Calculated properties

Sr2Ir2GaGe in P4mm, In substituting for Ge, 1 in 4 by PET-MAD-S 1.6 (machine-learned potential) => substitution energy 0.9 eV